formula, space group, method, remark, net magnetic moment μ [Bohr magnetons per atom]
LuMgV₂O₆, P1, r2SCAN+U, -, 0.30
La₂SnOS₄, Pbam, r2SCAN, -, 0.00
Sr₂FeO₃Cl, P4/nmm, PBE, -, 0.00
ZnV₂O₄, Fd3̄m, r2SCAN, -, 0.00
Na₂CuF₆, P4₂/mnm, r2SCAN, -, 0.00
Cs₂TiTe₃O₁₂, R3̄m, r2SCAN, -, 0.00
AgV2O2F5, I4/mmm, r2SCAN+rVV10, -, 0.00
diaspore-type ScO(OH), -, r2SCAN+rVV10, -, 0.00
LaCrOS₂, Pnma, r2SCAN+rVV10, -, 0.60
CaThF₆, P2₁/m, r2SCAN, -, 0.00
Ba₂Zn₃P₂O₂, I4/mmm, r2SCAN+rVV10, -, 0.00
CuSi(OH)6, P1, r2SCAN+rVV10, the magnetic order is undecided, 0.07
NaMnBi, P4/nmm, r2SCAN, -, 0.00
Na₂LuBiO₄, I4̄m2, HSE06, -, 0.00
LiGd2MoO6, C2/m, r2SCAN, -, 0.00
K₃MnH₅, I4/mcm, r2SCAN+rVV10, -, 0.00
BaCu2S2, Pnma, r2SCAN, -, 0.00
TiV12, I4/m, PBE, -, 0.00
ScCu₂Be, Fm3̄m, r2SCAN, -, 0.00
Cu₂MnVS₄, Pm, r2SCAN, -, 0.00
CsInBiSb, Pc, r2SCAN+rVV10, -, 0.00
La₂Zn₇, Cmcm, PBE, -, 0.00
Na3Ni3PtO8, R-3, r2SCAN+U, the magnetic order is undecided, 0.20
K₃Bi₂O₂F₅, I4/mmm, r2SCAN, -, 0.00
ScTa₄N₅, P6₃/mmc, r2SCAN, -, 0.00
MnCu₄Sb₂, R3̄m, r2SCAN+rVV10, -, 0.61
Cs3Rb4Na2As3, P-3m1, r2SCAN+rVV10, -, 0.00
calcite-type InBO3, R-3c, r2SCAN+rVV10, -, 0.00
BaHfIr₅B₂, P4/mmm, PBE, -, 0.00
Li₅Ga, P3̄m1, PBE, -, 0.00
Ba₂LaAl₂NbO₉, P3̄m1, r2SCAN, -, 0.00
CoZrI₄Br₂, C2/m, r2SCAN+U, -, 0.00